Computed values

- HoNi4As2 [No. 136]: DFT-r2SCAN nickel electric field gradient (Vzz) -1.56 ×10²¹ V/m², EFG asymmetry parameter η at the Ni site 0.01, abs(CQ) for Ni 6.11 MHz, highest-frequency Ni NQR line 3.06 MHz, arsenic electric field gradient (Vzz) 6.71 ×10²¹ V/m², EFG asymmetry parameter η at the As site 0.73